{"formula": "FeSbO4", "sg": "P2_12_12", "xc": "r²SCAN+U", "spin polarisation of a current along its best direction [%]": 0.0, "largest altermagnetic splitting [eV]": 0.00, "mean altermagnetic splitting [eV]": 0.000, "lead of the best altermagnetic order over the best other [meV per magnetic atom]": -1.4}
{"formula": "LiCoVO4", "sg": "Imma", "xc": "r²SCAN+U", "spin polarisation of a current along its best direction [%]": 0.0, "largest altermagnetic splitting [eV]": 0.00, "mean altermagnetic splitting [eV]": 0.000, "lead of the best altermagnetic order over the best other [meV per magnetic atom]": -2.9}
{"formula": "K4MgCr2F11", "sg": "P4/mmm", "xc": "r²SCAN+U", "spin polarisation of a current along its best direction [%]": 0.0, "largest altermagnetic splitting [eV]": 0.00, "mean altermagnetic splitting [eV]": 0.000, "lead of the best altermagnetic order over the best other [meV per magnetic atom]": 0.0}
{"formula": "CrAsO4", "sg": "P-42_1m", "xc": "r²SCAN+U", "spin polarisation of a current along its best direction [%]": 0.0, "largest altermagnetic splitting [eV]": 0.00, "mean altermagnetic splitting [eV]": 0.000, "lead of the best altermagnetic order over the best other [meV per magnetic atom]": -2.3}